Simulation summary

Compound, Symmetry, System, Functional, Remark, Result
AgInSn, "P2/m, no. 10", "neutral antisite In on the Sn sublattice, 24 atoms per supercell", r²SCAN, -, density of states within about 0.4 eV of the Fermi energy 0.346 states/eV per atom
TbOCl, "P4/nmm, no. 129", -, r²SCAN, -, largest atomic spin magnetic moment 5.886 Bohr magnetons
SrCo2Ga2, "P4/nmm, no. 129", -, optB88-vdW, -, density of states within about 0.2 eV of the Fermi energy 0.633 states/eV per atom
Mo4GaGeC2, "P-6m2, no. 187", -, DFT-LDA, doubtful: it includes the strain energy of another functional's geometry, formation energy from the elements -0.13 eV per atom
Ti4N2PSb, P-6m2, -, r²SCAN, -, density of states within about 0.4 eV of the Fermi energy 0.521 states/eV per atom
Fe2AlGe, Fm-3m, "Cr substituting for Fe, 1 in 16", PBEsol+DMFT, -, largest screened d-shell local moment in the paramagnetic phase 2.358 Bohr magnetons; maximum equal-time d-shell moment 2.846 Bohr magnetons
IrB3, "P-6m2, no. 187", -, SG4, -, density of states within about 0.2 eV of the Fermi energy 0.396 states/eV per atom; average electron speed at the Fermi level 5.871 10⁵ m/s
HfPtPdCu, "I-4m2, no. 119", "neutral antisite Cu on the Pt sublattice, 32-site supercell, all Δμ = 0 relative to the elemental phases", PET-OMat-S (machine-learned potential), -, formation energy 1.68 eV